Simulation summary

Compound & Symmetry & System & Functional & Remark & Result \\
\hline
mono-H-terminated Si(111), one H per top-layer Si & - & etch step (*Si)GeF3 + HF(g) + H2O(g) → *SiH + GeF4(g) + H2O(g) (HF breaking the last Ge-Si back bond, with H2O as the proton's relay), lateral cell area of 1.15 nm² & ωB97M-V//r2SCAN+rVV10 & not checked against measurements & coadsorption energy of the two molecules before reaction (negative = bound) -0.91 eV; ΔE (separated reactants → separated products) 0.35 eV; reaction energy before product desorption, relative to the separated reactants -0.34 eV; energy change on desorption of both gaseous products 0.69 eV \\
beta-gallia & C2/m, #12 & As$_{\mathrm{O}}$, 3-coordinate O site, mean O–Ga bond length 1.91 Å, spin-only moments 1 μB (charge 0) and 0 μB (charge -1) & HISS & one charge is never the lowest (negative U); the host also self-traps holes; such values missed their lab check & photon energy of vertical emission on hole capture at charge -1, if radiative 2.44 eV; vertical optical transition energy for hole ionization at q = 0 4.81 eV \\
Al3Sc & Pm-3m & Sc on Al's site at the coherent twin boundary on (111), a mirror twin & r2SCAN (VASP) & - & μ(Sc) far from the fault 0.13 Bohr magnetons \\
initially bare monoclinic HfO2(-111), after adsorbing 10.7 HBr per nm² & - & 1.31 nm² cell & r2SCAN+rVV10 & a rebuilt layer, which a real surface needn't reach & number of back bonds broken in the simulation cell 6 \\
the aqueous equilibrium [Cu(H2O)4]⁺ + NCS⁻ ⇌ [Cu(NCS)(H2O)3] + H2O & - & ligand, in any protonation state: thiocyanate & r2SCAN-D4/SMD//B3LYP-D4 with 12 explicit outer waters & the same calculation in ωB97M-V/SMD missed its lab check; the method's mean absolute error on like measurements is 1.9 log units & log₁₀ K$_{bind}$ (25 °C) 8.3 \\
gas-phase reaction CrBr3 → CrBr2 + Br & - & - & ωB97M-V//PBE0-D3(BJ) & - & ΔH$_{diss}$(298 K) of the bond 198.4 kJ/mol; G(products) − G(reactants) at 298 K and 1 bar 159 kJ/mol; G(products) − G(reactants) at 500 K and 1 bar 131 kJ/mol; G(products) − G(reactants) at 700 K and 1 bar 103 kJ/mol \\
H interstitial near the amorphous Al$_2$O$_3$/amorphous In$_3$GaZn$_2$O$_8$ interface & - & 3.6 Å from interface 2 in a-In$_3$GaZn$_2$O$_8$, bonded to 1 O for q = +1 and to 1 In + 1 Zn for q = -1, E$_F$ at the VBM of a-In$_3$GaZn$_2$O$_8$, relative to H$_2$ molecules & HISS & one site in one model; not checked against measurements & formation energy for a defect charge of +1 -3.62 eV; formation energy for a defect charge of -1 3.26 eV \\
nickel & Fm$\bar{3}$m, #225 & solute Cd on the (111) surface, stepped (557) surface, no reconstruction, 12.0 Å wide terraces, close-packed A steps decorated with one Cd adatom every 7.3 Å & RPBE on rescaled PBEsol geometries & - & atomic magnetic moment of cadmium 0.0 Bohr magnetons \\
alpha-quartz silicon(IV) oxide & - & Al$_{\mathrm{Si}}$-V$_{\mathrm{O}}$, charge state +1 & r2SCAN & - & Bader atomic charge at a single O site (distance to defect centre: 2.3 Å) -1.60 e; Bader atomic charge at a single Si site (distance to defect centre: 2.3 Å) 3.21 e; Bader atomic charge at a single O site (distance to defect centre: 2.4 Å) -1.60 e; Bader atomic charge at a single O site (distance to defect centre: 2.5 Å) -1.61 e; Bader atomic charge at a single O site (distance to defect centre: 2.7 Å) -1.60 e; Bader atomic charge at a single O site (distance to defect centre: 3.0 Å) -1.62 e \\
bare CoSi2(111), ending in a Si-Co-Si trilayer & - & C atom (bonded to 3 H and S) of intact adsorbed MeSH, coverage 0.91 per nm² & r2SCAN ΔSCF on r2SCAN+rVV10 geometries & not checked against measurements & core-level C 1s binding-energy shift (relative to C bonded to 3 H and S in gaseous MeSH, after adding the adsorbate-free surface's work function) -1.54 eV; initial-state part of the C 1s shift (relative to C bonded to 3 H and S in gaseous MeSH, after adding the adsorbate-free surface's work function) 1.23 eV; final-state (screening) part of the C 1s shift (relative to C bonded to 3 H and S in gaseous MeSH, after adding the adsorbate-free surface's work function) -2.77 eV \\
NiSi2 & Fm-3m & - & RPBE & not checked against measurements & (ħω_p)² 31.7 eV² \\
methyl-terminated OSG (SiCOH) with Me/Si ≈ 0.33 (Si$_{30}$C$_{10}$O$_{55}$H$_{30}$ cell) & - & reaction Si-O + NH3 → Si-NH2 + H-O of one molecule with one Si-O bond, before reaction, molecule adjacent to a single bond of length 1.62 Å selected for low TS energy, target Si bound to 4 O, departing O bound to 2 Si with a bond angle of 122° & r2SCAN+rVV10 & the glass is a bond-switching model; the starting state may be no true minimum & d(Si–O) between the attacked and leaving atoms 1.62 Å; interatomic distance from the attacked Si center to the N of the reacting molecule 5.08 Å; distance between the N of the molecule and the transferred H 1.02 Å; separation between the departing oxygen and the hydrogen being transferred 4.27 Å \\
TiSi & Pnma & free-standing 1.3 nm thick (100) film, 16 atomic layers, both faces Ti-terminated and cut 0.86 Å above the next Si layer, 300 K, current along [010] & PBEsol on rescaled r2SCAN geometries & not checked against measurements; very sensitive to the Fermi level & Sharvin conductance per unit width with E$_F$ shifted by -0.2 eV 5.13 G₀/nm; Sharvin conductance per unit width with E$_F$ shifted by -0.1 eV 4.55 G₀/nm; Sharvin conductance per unit width with E$_F$ shifted by +0.1 eV 4.02 G₀/nm; Sharvin conductance per unit width with E$_F$ shifted by +0.2 eV 5.18 G₀/nm \\
amorphous phase of In-Ga-Zn-O with 1:3:2 cation stoichiometry & - & O atom (bonded to 1 In, 1 Ga and 1 Zn; 2.68 Å from the defect) at interstitial H (charge +1; as a hydroxyl; nearest metals Ga at 2.5 Å, Ga at 2.6 Å, In at 2.9 Å, In at 3.3 Å and Zn at 3.5 Å) & r2SCAN & not checked against measurements; a learned potential made the glass; without the cell's charged background, about 0.2 eV higher per unit of positive charge; with the core hole its sign may differ & O 1s BE shift (initial state only) vs. mean O BE of the defect-free film 0.06 eV; O 1s binding energy shift in the initial-state approximation, relative to the same atom without the defect 0.12 eV \\
hydroxylated α-Al2O3(0001), with 15.3 bridging OH per nm² & - & reaction O-H* + Al(OiPr)3 → O-Al(OiPr)2* + iPrOH (first ligand exchange), 1.37 nm² cell & HSE06-D3(BJ)//r2SCAN+rVV10 & not checked against measurements; other bonds change too & energy of the separated products relative to the separated reactants -1.80 eV \\
hydrogen-passivated Si$_{0.5}$Ge$_{0.5}$(100)-2×1 surface with a single H bonded to every dimer atom & - & etch step (*Si)SiF3 + HF(g) + H2O(g) → *SiH + H2O(g) + SiF4(g) (HF breaking the last Si-Si back bond, with H2O as the proton's relay; once the site has reacted with 2 HF), initial-state bond distances at the Si site: 1.58, 1.59 and 1.59 Å to F, 2.33 Å to another Si, with the 2.33 Å bond breaking, surface cell of 1.22 nm² & HSE06-D3(BJ)//r2SCAN+rVV10 & its k-points omit Γ, so the gap may be too wide; one random arrangement of the alloy; the saddle covers only a later part of the step & calculated electronic gap of the thin slab model at the TS geometry, counting surface states 2.16 eV \\
4H-carborundum & P6$_3$mc, #186 & Ti$_{\mathrm{C}}$, at the 2b position with 4 silicon neighbors averaging 1.88 Å away, atoms exchanged with the elements in their pure form & HSE06 & a hybrid suits this metal reservoir poorly; not checked against measurements & E$_f$(q = -1, E$_F$ = E$_{VBM}$) 10.48 eV \\
tungsten silicide & I4/mmm, #139 & Al diffusion by exchange with a vacancy, occupying the Si lattice site, associated with a missing Si atom & RPBE on r2SCAN geometries & not checked against measurements; may not be converged with the cell's size & binding energy of the solute–vacancy pair (positive values mean binding) -0.17 eV \\
gaseous Ir(iPr-amd)(CO)2 & - & name: dicarbonyl(N,N'-diisopropylacetamidinato)iridium & ωB97X-D3(BJ) & - & Hirshfeld charge of the iridium atom 0.07 e; Hirshfeld charge on the N,N'-diisopropylacetamidinato ligand -0.01 e; Hirshfeld partial charge on each coordinated CO -0.03 e \\
Co$_2$Al$_9$ & P2$_1$/c, #14 & crystal structure from r²SCAN, cell edges a, b, c in order of increasing length & PBEsol & - & ⟨v$_F$⟩ 5.15 ×10⁵ m/s \\
substrate-free ZrO$_2$ film with a thickness of 4 cation layers, cut parallel to the (111) plane of the polar Pca21 crystal & - & polar axis: c, supercell: 1×2, negative-to-positive face transfer: 1 O²⁻ per 92 Å² & one-shot HSE06 on r2SCAN+rVV10 orbitals and geometries & this method missed its lab check; the k-mesh can miss a band edge & bulk-referenced ionization potential of the positively polarized surface 8.11 eV; ionization energy (IE) from the bulk VBM at the face with negative polarization charge 7.88 eV \\
bond cleavage in isolated ScCl$_3$(NH$_3$)⁻ giving ScCl$_3$⁻ + NH$_3$ & - & - & ωB97M-V//ωB97X-D3(BJ) & not checked against measurements & ΔE$_{diss}$(0 K) 0.37 eV \\
amorphous phase of In-Ga-Zn-O with 1:1:2 cation stoichiometry & - & O atom (neighbours Zn at 1.90 Å (which has 3 O), Zn at 1.98 Å (4 O), Zn at 2.00 Å (4 O), In at 2.24 Å (6 O); 2.55 Å from the defect) at an O vacancy (charge +2; the missing O was bonded to 2 In and 2 Zn; nearest metals Zn at 2.1 Å, In at 2.1 Å, In at 2.5 Å, Zn at 2.7 Å and Zn at 3.3 Å), broadened by 1 eV, energy scale aligned to the experimental peak of ZnO & r2SCAN with a full core hole & not checked against measurements; a learned potential made the glass & peak absorption cross section at the oxygen K edge (1st peak out of 3) 0.92 Mb; O K-edge XANES peak height (absolute cross section, 2nd of 3 peaks) 0.75 Mb; σ$_{abs}$ at the 3rd of 3 O K-edge peaks 0.50 Mb \\
gaseous [TaF5]2 & - & name: tantalum pentafluoride dimer & ωB97M-V//ωB97X-D3(BJ) & - & Ta 5d contribution to the orbital occupied by the extra electron at the optimized anion geometry 73 %; F 2p contribution to the orbital occupied by the extra electron at the optimized anion geometry 17 %; excess-electron orbital weight outside the occupied free-atom shells (relaxed anion) 8 %; root-mean-square radius of the excess electron's orbital at the optimized anion geometry 1.3 Å \\